First-principles data

InO₆Pb₂Ta (space group R3) by DD-r2SCANH with spin-orbit coupling → DD-r2SCANH minimum direct gap minus fundamental gap 0.00 eV
SnTe₄ThTl₂ (space group C2/m) by DD-r2SCANH with spin-orbit coupling → DD-r2SCANH minimum direct gap minus fundamental gap 0.06 eV
Cd3O(OH)4 (space group P-3m1) by DD-r2SCANH with spin-orbit coupling → DD-r2SCANH minimum direct gap minus fundamental gap 0.00 eV
Cl₅NaSn₂ (space group I4/mcm) by DD-r2SCANH with spin-orbit coupling → DD-r2SCANH minimum direct gap minus fundamental gap 0.05 eV